With optB86b-vdW, we obtain for a sheet of Bi2PoSe2 (R3m) (3L) (remark: doubtful) a work function Φ of 6.09 eV.
Calculations on an ordered Rb0.5Li0.5Br(001) slab (Immm) (7.7 Å thick layer) with GGA-PBEsol yield an EA of 2.26 eV.
With r²SCAN, we obtain for an ordered W0.5Mo0.5Pd2(110) slab (P4/mmm) (7.7 Å thick layer) a N(E) within ~0.2 eV of EF of 0.772 states/eV per atom.
With SOGGA, we obtain for Li2BaSiTe4 (I-42m) (remark: doubtful: it includes the strain energy of another functional's geometry) an enthalpy of formation of -0.84 eV per atom.
Calculations on Ba2Cu2O3 (P-1) with GGA-PBEsol yield a cell volume per atom of 20.5 Å³/atom.
Calculations on Sn incorporated on the Al sublattice (site 1 of 3) in La2PdCu3Al4 (P-4m2) (1 out of 16) with r²SCAN+SOC yield a N(E) within ~0.4 eV of EF of 0.593 states/eV per atom.
With optPBE-vdW, we obtain for La8SiGeP4Se2 (P-1) a N(E) within ~0.4 eV of EF of 0.359 states/eV per atom.
With OFR2, we obtain for ordered Zr0.75Ti0.25N (Cmmm) a N(E) within ~0.4 eV of EF of 0.378 states/eV per atom.
Calculations on Pt4Ag (C2/m) with r²SCAN yield a cell volume per atom of 15.6 Å³/atom.
With r²SCAN+SOC, we obtain for Nb incorporated on the Ta sublattice in Ta2RhC (R-3m) (1 out of 14) (remark: doubtful: it includes the strain energy of another functional's geometry) a substitutional energy of 0.17 eV.
With LDA, we obtain for Al incorporated on the Ga sublattice (site 2 of 3) in Y2Pt3PdGa4 (C222) (1 out of 12) a N(E) within ~0.4 eV of EF of 0.553 states/eV per atom.
Calculations on ordered Sr1.5Ca0.5IrAuIn4 (Cm) with PET-OMat-S (machine-learned potential) yield a vt (polycrystal) of 1.637 km s⁻¹ and an elastic Debye temperature θD of 186.3 K.